First-principles data

Compound & Case & Method & Remark & Result \\
\hline
4H-silicon carbide & O substitutional on C (OC), 4H polytype, charge +1, spin 1/2, on the hexagonal site of C, about Cs symmetry, nucleus: Si with 3 C at 1.85 Å, with the most spin & HSE06 & - & spin density integrated over the atom's Voronoi cell 0.435 electrons; integrated s spin density inside the atomic PAW sphere 0.039 electrons; integrated p spin density inside the atomic PAW sphere 0.188 electrons; d-orbital spin population in the atom's PAW sphere -0.001 electrons \\
h-BN monolayer, free-standing, with a 21.8° tilt grain boundary of 5- and 7-membered rings with like-atom N-N bonds, and one Ir atom & where it lands from above, in a periodic sheet of 96 atoms & r2SCAN+rVV10 & the cell has a second, opposite boundary & HOMO level, with the atom-side vacuum level as zero -4.97 eV; LUMO level, with the atom-side vacuum level as zero -3.58 eV \\
N_O with an additional H near the a-SiO₂/a-InGaZnO₄ interface, model 2 & 1.5 Å into the amorphous InGaZnO4 from interface 1 & r2SCAN & one site in one model; shallow levels aren't counted; the passivant doesn't stay bonded at the defect; a nearby site is lower; a lower state of another sort isn't counted; includes a wider rearrangement of the stack; its depth differs with its charge & lowest-formation-energy charge state with the Fermi level at the valence band edge of amorphous InGaZnO₄ 4 e; defect charge state with the Fermi level at the conduction band edge of amorphous InGaZnO₄ 0.00 e \\
cleavage of hydrogen from surface-bound Ta(C₂H₅)I₄, with Ta(C₂H₄)I₄ and H both staying adsorbed, on Al₃Ta(110) terminated by aluminum & - & rev-vdW-DF2 & - & C-H bond length in the transition state (breaking bond) 1.53 Å; imaginary frequency of the transition state (magnitude, rigid slab) 1390 cm-1; net QTAIM charge on the adsorbate in the transition state -2.70 e; ΔZPE‡ (forward) -0.17 eV \\
non-crystalline RuO₂ skin on Ru(0001) carrying 3.8 OH groups per nm² (native oxide of ruthenium, modelled) & full inhibitor layer of (dimethylamino)trimethylsilane (bound by SiMe3(NMe2) + H* → SiC3H9* + C2H7N), 1.57 nm² cell, 2.5 molecules per nm² & r2SCAN+rVV10 & one patch of a glass that a learned potential made & ⟨d(Si–O)⟩ for bonds to the surface 1.68 Å; mean Bader charge summed over the atoms of a molecule's largest adsorbed fragment 0.88 e; Δμ per cell vs. the uninhibited surface (positive for positive end outward) 0.54 e Å \\
amorphous 1:3:2 indium-gallium-zinc oxide & In atom (neighbours O at 2.06, 2.07, 2.14, 2.16 and 2.34 Å; nearest metal In at 3.34 Å; 3.65 Å from the defect) at an O vacancy holding one H (charge 0; as H on metal; the missing O was bonded to 2 Ga and 1 Zn; nearest metals Ga at 1.7 Å, Zn at 1.9 Å, Ga at 1.9 Å, Ga at 2.9 Å and Zn at 3.5 Å) & HSE06 on r2SCAN geometries & not checked against measurements; a learned potential made the glass; this method's Ga and In couplings were 30 to 70% too small in two measured radicals; the isotropic part lacks core polarization; this form is never the stable one in HSE06 & isotropic hyperfine constant A_iso of ¹¹⁵In 38.2 MHz; smallest-magnitude eigenvalue of the In-115 hyperfine matrix 36.9 MHz; middle eigenvalue of the In-115 hyperfine matrix (ordered by magnitude) 37.2 MHz; ¹¹⁵In HFCC (largest-magnitude principal component) 40.4 MHz \\
O-site vacancy in the amorphous phase of In₂O₃ & mean over sites & r2SCAN & a learned potential made the glass; probably too shallow; leaves out levels buried in the valence band, so may be too shallow; some of its traps are shallow in r2SCAN, and may ionise in a larger cell & filled KS defect level vs. CBM, q = 0 -0.23 eV \\
1,2,4-triazole adsorbed on bare Cu2O(111) & coverage 0.81 per nm², intact & rev-vdW-DF2//r2SCAN+rVV10 & - & E_ad (negative values indicate attraction to the surface) -1.79 eV \\
gas-phase negative ion formation via e⁻ + GaHF₂ → GaF₂ + H⁻ & - & PBE0-D3(BJ)//ωB97X-D3(BJ) & not checked against measurements & reaction threshold energy from thermochemistry at 0 K 2.66 eV \\
InGaZnO₄ (amorphous, quench rate = 270 K/ps) & O atom (bonded to 2 In and 2 Zn; 3.41 Å from the defect) at an O vacancy holding one H (charge +1; as H on metal; the missing O was bonded to 2 In and 2 Ga; nearest metals Ga at 1.9 Å, In at 2.2 Å, Ga at 2.6 Å, In at 2.8 Å and In at 3.5 Å) & HSE06 on r2SCAN geometries & such values missed their lab check; a learned potential made the glass; the sign means little, as η is near 1 & ¹⁷O quadrupole coupling constant (C_Q) 2.92 MHz \\
Ru(0001), with a quarter layer of O in hcp hollows (2×2) & Ge atom (in Cl2Ge; bonded to 2 Cl, and to O and Ru of the surface) of reacted GeCl4 (split into Cl2Ge (on O and Ru) and 2 × Cl (on Ru)), coverage 0.99 per nm² & r2SCAN on r2SCAN+rVV10 geometries & other products may be lower & Ge Bader charge (ground state) 1.34 e; net Bader charge of the core-ionized germanium atom, core-hole charge included 1.32 e; Bader electrons gained by the adsorbate upon core-hole creation (overestimates the charge transfer) 0.91 \\
O* on Si-terminated NiSi₂(111) (* = surface-bound atom) & - & rev-vdW-DF2 & this method missed its lab check & E_form using H₂O gas and H₂ gas as references -0.07 eV \\
low-temperature triclinic iridium ditelluride & r2SCAN structure, axes a < b < c & HSE06 & without dispersion, so weakly bound layers or chains may lie too far apart & average Fermi velocity 7.00 ×10⁵ m/s \\
α-cristobalite SiO2(101) with 4.9 single silanols per nm² & etch step (*NH)(*O)2SiF + HF(g) + HF(g) → (*O)2SiF2···*NH2 + HF(g) (HF adding across the Si-N back bond, with a second HF as the proton's relay; NH in place of one of the site's O neighbours), 1.63 nm² cell & ωB97M-V//r2SCAN+rVV10 with a CCSD(T) cluster correction & r2SCAN+rVV10 missed its lab check on barriers; a better way to the gas may need less & effective activation energy E_a,eff (largest uphill climb from any state to a later one, desorption included) 0.67 eV \\
the gas-phase reaction TeH(SH) → Te + H2S & - & PBE0-D3(BJ) & - & size of the imaginary frequency along the reaction coordinate at the transition state 734 cm-1; breaking Te-H bond length in the transition state 1.900 Å; breaking Te-S bond length in the transition state 2.528 Å; S···H separation in the TS structure for the nascent bond 1.552 Å \\
RuF₃ + O⁺ + 2e⁻ channel in the electron ionization of gas-phase RuOF₃ & - & ωB97M-V//ωB97X-D3(BJ) & not checked against measurements & reaction threshold energy from thermochemistry at 0 K 17.51 eV \\
an intermediate of the gas-phase ligand exchange TiCl4 + AlH(CH3)2 → TiHCl3 + Al(CH3)2Cl & singlet, with both the old and the new bonds & ωB97X-D3(BJ) & - & titanium–chlorine distance for the bond that the reaction cleaves 2.37 Å; Ti–Cl Mayer BO (bond cleaved in the reaction) 0.71; aluminum–hydrogen distance for the bond that the reaction cleaves 1.69 Å; Al–H Mayer BO (bond cleaved in the reaction) 0.41; separation of the titanium and hydrogen atoms between which the reaction forms a bond 1.83 Å; Mayer bond index of the Ti-H bond that the reaction creates 0.52 \\
aq. H₂O₂ oxidation of SiH₃-SnH₃ (Si-Sn bond, SiGeSn cluster model) & 3 further explicit waters, etchant at 1 mol/L, an alternative to the lowest path found, multistep oxidation & r2SCAN-D4/SMD//B3LYP-D4 & this method missed its lab check & activation free energy at 25 °C (largest rise from the reactants or any earlier minimum) 91.8 kJ/mol \\
amorphous Al2O3 with 7.2 OH per nm² & reaction O-H* + Mo(NtBu)2(NMe2)2 → O-Mo(NtBu)2(NMe2)* + HNMe2 (Mo(NtBu)2(NMe2)2 = bis(tert-butylimido)bis(dimethylamido)molybdenum) at a full inhibitor layer of ethanol (bound by EtOH + OH* → C2H5O* + H2O; 5.4 per nm²), 1.11 nm² cell & optB88-vdW//r2SCAN+rVV10 & not checked against measurements; a surface atom is drawn up, over an unknown barrier; an unconfirmed saddle; crowded by its periodic images; one patch of a glass that a learned potential made; the slab has a lower form & ΔE‡ (from the adsorbed state) 2.70 eV \\
amorphous HfO₂ with 6.7 OH/nm² & reaction O-H* + IMe → O* and (IMe·H)* (IMe = 1,3-dimethylimidazol-2-ylidene), 1.19 nm² cell, gas at 10 Pa & transition-state theory on rev-vdW-DF2//r2SCAN+rVV10 & this method missed its lab check on sticking probabilities; no saddle was found; one patch of a glass that a learned potential made; the product can fall back, so it assumes a further step that takes 1 s & log10 of the site-normalised net rate (s⁻¹) at 150 °C, parallel reactions not considered -1.0; log10 of the site-normalised net rate (s⁻¹) at 250 °C, parallel reactions not considered -1.2; log10 of the site-normalised net rate (s⁻¹) at 350 °C, parallel reactions not considered -3.0; log10 of the site-normalised net rate (s⁻¹) at 450 °C, parallel reactions not considered -4.4 \\
ZrCl + Br⁺ + 2e⁻ channel in the electron ionization of gas-phase ZrClBr & - & CCSD(T)//ωB97X-D3(BJ) & not checked against measurements; a ground state's spin is unsure & reaction threshold energy from thermochemistry at 0 K 16.46 eV \\
bare Cu(111) & reaction RuO4 → RuO4* (between the inhibitors) at a full inhibitor layer of benzenethiol (bound by PhSH → C6H5S* + ½ H2; 5.4 per nm²), less one molecule per cell,, 1.48 nm² cell & optB88-vdW//r2SCAN+rVV10 & not checked against measurements; the inhibitors move aside, over an unknown barrier & E(adsorbed products) − E(separated reactants) -1.83 eV \\
amorphous In-Zn-O with In:Zn = 1:1 & Zn atom (bonded to 4 O; 3.98 Å from the defect) at an O vacancy holding one H (charge +1; as H on metal; the missing O was bonded to 2 In and 1 Zn; nearest metals In at 2.0 Å, Zn at 2.1 Å, In at 2.2 Å, In at 3.1 Å and Zn at 3.7 Å) & r2SCAN & such values missed their lab check; a learned potential made the glass & electric quadrupole interaction constant C_Q(⁶⁷Zn) 10.5 MHz; quadrupolar asymmetry 0.83 \\
the hcp Ru(0001) / about 10 Å of melt-quenched W2N / hcp Ru(0001) junction & the lowest in energy of 3 small samples, listed from the bottom up, close-packed rows parallel & RPBE & the same calculation in r2SCAN missed its lab check; a learned potential made the glass & rigid work of separation at the weakest rigid cut 4.23 J/m2; relaxed W_sep at the weakest rigid cut 3.70 J/m2; unrelaxed W_ad, lower Ru/W₂N 4.23 J/m2; unrelaxed W_ad, W₂N/upper Ru 4.77 J/m2 \\
H₂O₂/monolayer MoS₂, freestanding & coverage 0.72 per nm², intact & r2SCAN+rVV10 & - & Bader net charge on the adsorbed molecule or its fragments -0.02 e; VL shift upon adsorption 0.45 eV \\
extra Cu atom in PSG with P:Si = 1:8 & charge +1, mean over cells & r2SCAN+rVV10 on r2SCAN geometries & not checked against measurements; the glass is a bond-switching model & migration barrier over 10 Å from the lowest-energy site 1.06 eV \\
rutile magnesium fluoride & S substitutional on F (SF) & HSE06 & - & distance between S and its nearest neighbor F in the +5 charge state 1.61 Å; displacement of S from the lattice site in charge state +5 1.76 Å; distance between S and its nearest neighbor F in the +4 charge state 1.58 Å; displacement of S from the lattice site in charge state +4 1.63 Å; distance between S and its nearest neighbor F in the +3 charge state 1.60 Å; displacement of S from the lattice site in charge state +3 1.58 Å \\
sinoite (disilicon dinitride oxide) & defect pair of an Al substitutional on Si and the N vacancy (AlSi–VN), charge -1, spin 1/2, about C1 symmetry, nucleus: Si with 1 O at 1.63 Å and 3 N at 1.70 to 1.73 Å, 2.95 Å from the atom with the most spin & HSE06 & - & spin density integrated over the atom's Voronoi cell 0.011 electrons; integrated s spin density inside the atomic PAW sphere 0.003 electrons; integrated p spin density inside the atomic PAW sphere 0.005 electrons; d-orbital spin population in the atom's PAW sphere 0.002 electrons \\
gas-phase dissociative electron attachment e⁻ + Hmmp → (CH3)2COH⁻ + CH2OMe & parent molecule: 1-methoxy-2-methyl-2-propanol & r2SCAN-D4//ωB97X-D3(BJ) & not checked against measurements & reaction threshold energy from thermochemistry at 0 K 3.31 eV \\
gaseous SiH(OH)3 & name: trihydroxysilane & r2SCAN-D4//ωB97X-D3(BJ) & not checked against measurements & ionisation energy (vertical) 11.07 eV; adiabatic ionization potential 10.33 eV \\
perovskite SrTiO3 with 1 Zr for Ti in 4 formula units & (001) film at -2% biaxial strain, space group P4, pseudocubic axes a ≤ b & PBEsol on r2SCAN+rVV10 geometries & not checked against measurements; for one orientation of the dopants & average Born effective charge of Ti along the a axis 6.94 e; mean titanium dynamical effective charge along the b axis 6.94 e; avg. Ti Born effective charge (BEC, cc component) 5.87 e; average Born effective charge of O along the a axis -3.10 e; mean oxygen dynamical effective charge along the b axis -3.10 e; avg. O Born effective charge (BEC, cc component) -2.88 e \\
zinc-blende ZnS(110), with one H2S for each top Zn, a third of them split into SH and H & Mo atom (in ClMoO2; bonded to 2 O and Cl, and to S of the surface) of the adsorbed product of the step S-H* + MoO2Cl2 → S-MoO2Cl* + HCl, coverage 0.82 per nm² & r2SCAN on r2SCAN+rVV10 geometries & the surface is metastable, as it has a lower form; the product may have lower forms & Mo Bader charge (ground state) 2.29 e \\